Calculated properties

Crystal  Symmetry  Case  Functional  Remark  Result
(110)-oriented YScCu₂ surface  P4/mmm, No. 123  9.4 Å thick layer  r2SCAN  -  surface energy σ 1.22 J/m^2
MgSnAt₄  C2/m, No. 12  ultrathin sheet, 2L  PET-MAD-S 1.6+D3(BJ) (machine-learned potential)  -  cleaving energy 0.20 J/m^2
(112̄0)-oriented TaMo₂CN₂ surface  P6̄m2, No. 187  8.7 Å thick layer  HISS  doubtful: it includes the strain energy of another functional's geometry  surface energy σ 3.34 J/m^2
CaRh₂GeP  I4mm, No. 107  -  PBEsol  -  incompressibility 129 GPa
CaRuB  P4/nmm  (100) surface, 9.9 Å film  LDA  -  mean density of states in a window of roughly ±0.2 eV centred on EF 0.566 states/eV per atom
Ga₈TeSe₅S₂  Pm, No. 6  neutral Te interstitial, 32 atoms/cell  r2SCAN+D3(BJ)  -  maximum atomic displacement in the host lattice 0.643 Å
Co3Ni2O8  C2/m  -  MACE-MPA-0 (machine-learned potential)  -  lowest optical-branch frequency at the BZ center (negative for an imaginary mode) 144.4 cm-1
Sc₃GeS₂  P3̄m1, No. 164  Ta incorporated on the Sc sublattice (next to 6 S), dopant: Ta, 8.33%  r2SCAN  -  unit-cell edge length a 3.735 Å; c lattice constant 9.286 Å; ΔV/V (per-atom volumes) -1.175 %
(110)-oriented ZrTiPdIn surface  P4mm, No. 99  12.8 Å thick layer  HSEsol  -  work function 4.12 eV
(112̄0)-oriented PbHfO₃ surface  R3̄, No. 148  11.3 Å thick layer  PBEsol  -  surface energy σ 0.77 J/m^2
YScCS  P63mc  -  PET-OMat-S (machine-learned potential)  -  lowest optical-branch frequency at the BZ center (negative for an imaginary mode) 74.70 cm-1
MgVSiO₅  Cc, No. 9  neutral Si-on-vanadium antisite, 32 atoms/cell  HSE06  doubtful  calculated maximum gap around the Fermi energy 3.010 eV